DFT results

With DFT-r2SCAN, we obtain for manganese-site nickel (NiMn) in MnAl in P4/mmm, #123 (with 25% nickel) a N(E) within ~0.4 eV of EF of 0.527 states/eV per atom, an electron spin polarization in an energy window around EF of -18.50 %, a total spin moment per cell of 8.714 Bohr magnetons and a largest on-site spin moment of 3.002 Bohr magnetons.

Calculations on the (100) face of TlSe-type InGaSe2 in I4/mcm, #140 (t_film = 12.2 Å) with DFT (LDA) yield a vacuum work function of 5.0 eV.

With WC+SOC, we obtain for vanadium-site hafnium (Hf_{V}) in L12 VCo3 (with 25% hafnium) a N(E) within ~0.4 eV of EF of 1.132 states/eV per atom.

With r²SCAN+SOC, we obtain for Al substituting for Si in La2Ru2GeSi in P4mm (1 in 4) a N(E) within ~0.4 eV of EF of 0.679 states/eV per atom.

With DFT-r2SCAN, we obtain for a neutral As vacancy (site 4 of 7) in InGa5AlAs7 in R3m (42-atom cell) (remark: doubtful) a total spin moment per cell of 0.111 Bohr magnetons and a largest on-site spin moment of 0.019 Bohr magnetons.

Calculations on Na3LiC2O6 in P-6m2, #187 with DFT-r2SCAN (remark: doubtful) yield a harmonic average of the effective mass of holes over crystal directions of 1.996 mₑ.

Calculations on AgBC4PN3 in R3m, #160 with MVS yield a harmonic average of the effective mass of holes over crystal directions of 2.143 mₑ.

Calculations on vanadium-site iridium (Ir_{V}) (4-fold site) in β-V2O5 (1/8 substitution) with rVV10 yield a substitution energy of 6.8 eV.

Calculations on CoAg2Cu2 in Fmmm, #69 with DFT-HSE06 yield a magnetization M of 0.4 μB per atom.

With DFT-HSE06, we obtain for S substituting for O (site 2 of 2) in Ca3WO6 in R-3 (1 in 24) a cell parameter a of 9.409 Å, a unit cell dimension c of 11.15 Å, a mean distance between the dopant and the closest atom of 2.479 Å and a relative change in volume per atom of 2.155 %.

Calculations on an ultrathin sheet of MgTe in R-3m, #166 (number of layers: 2) with r²SCAN+D4 yield a valence band maximum below the vacuum level of 6.0 eV.

Calculations on the (110) face of TaNbW2 in Fm-3m, #225 (t_film = 11.3 Å) with DFT (LDA) yield a N(E) within ~0.2 eV of EF of 0.806 states/eV per atom.

Calculations on the (10-10) face of Ti2C in P-3m1, #164 (t_film = 10.5 Å) with DFT-HSE06 yield a calculated bandgap of 0.0 eV.

With r²SCAN+SOC, we obtain for a neutral oxygen interstitial (O_{i}) in SrCuGa6 in P4/mmm, #123 (simulation box of 32 atoms) a N(E) within ~0.4 eV of EF of 0.214 states/eV per atom.

With DFT-r2SCAN, we obtain for hafnium-site titanium (Ti_{Hf}) in Hf3VC4 in Pm-3m, #221 (1/12 substitution) a N(E) within ~0.4 eV of EF of 0.329 states/eV per atom.

With r²SCAN+rVV10, we obtain for Pd substituting for Mo in MoO3-II in P21/m (1 in 8) a cell parameter a of 3.904 Å, a b-axis length of 3.707 Å, a unit cell dimension c of 7.002 Å, an average nearest-neighbor distance at the 4-coordinate dopant site of 1.926 Å and a relative change in volume per atom of -0.462 %.

Calculations on the (0001) face of Nb2W5 in R-3m, #166 (t_film = 6.4 Å) with r²SCAN+SOC yield a vacuum work function of 4.3 eV.

Calculations on a neutral oxygen interstitial (O_{i}) in Pt5Cu in P4/mmm, #123 (24-atom host supercell, Pt-rich regime) with DFT-r2SCAN yield a defect formation energy of 1.6 eV.

Calculations on P substituting for Se in Sc5Se4 in I4/m (1 in 12) with BEEF-vdW yield a N(E) within ~0.4 eV of EF of 0.850 states/eV per atom.

Calculations on a neutral Se vacancy in Tl2HgSe2 in P21/c (30-atom cell) with GW (G0W0@r²SCAN) yield a calculated largest spacing between adjacent energy levels near the Fermi level of 1.453 eV and a calculated HOMO-LUMO gap of 1.453 eV.

With HISS+SOC, we obtain for the (110) face of Ir2ZnAl in Fm-3m, #225 (t_film = 10.6 Å) (remark: doubtful) a N(E) within ~0.2 eV of EF of 0.281 states/eV per atom.

Calculations on a neutral Tl vacancy (site 2 of 2) in ScTl2InBr6 in R3 (30-atom cell) with DFT-HSE06 yield a calculated largest spacing between adjacent energy levels near the Fermi level of 1.990 eV, a calculated HOMO-LUMO gap of 0.768 eV, a total spin moment per cell of 1 Bohr magnetons and a largest on-site spin moment of 0.369 Bohr magnetons.

Calculations on W substituting for Nb (8-fold site) in NaNb3O8 in Ibam (1 in 6) with DFT-HSE06 yield a calculated largest spacing between adjacent energy levels near the Fermi level of 2.589 eV, a calculated HOMO-LUMO gap of 1.222 eV, a total spin moment per cell of 1 Bohr magnetons and a largest on-site spin moment of 0.735 Bohr magnetons.

Calculations on HfZr3NbN5 in I4mm, #107 with DFT-PBEsol (remark: without LO-TO splitting) yield a highest phonon wavenumber at q = 0 (without LO–TO splitting) of 580 cm^-1.